Crystal	Symmetry	Case	Functional	V/N [Å^3/atom]
VPtSe4	C2/m	+2.4% biaxial strain in the (100) plane	PBE+D3(BJ)	20.4